Simulation summary

Compound  System  Theory  Remark  Lowest unoccupied energy level of the slab relative to vacuum after the reaction step and removal of any gaseous product [eV]
(2×1)-reconstructed Si(100) surface with each dimer atom capped by a single F  etch step (*Si)2(*SiF)Si• + HCl(g) → (*Si)2(*SiF)SiCl + H(g) (the dangling bond taking Cl from HCl), 1.18 nm² slab model  HSE06-D3(BJ)//r²SCAN+rVV10  its k-points omit Γ, so the gap may be too wide  -5.15
low-cristobalite SiO2(101) carrying 4.9 single silanol (≡Si–OH) sites per nm²  etch step (*O)3SiBr + HF(g) → (*O)3SiF + HBr(g) (HF replacing Br), 1.63 nm² slab model  HSE06-D3(BJ)//r²SCAN+rVV10  -  -1.40